1. Ti6C5S (space group C2/m, #12), at a pressure of 9 GPa: DFT (PBEsol) density of states within about 0.4 eV of the Fermi energy 0.291 states/eV per atom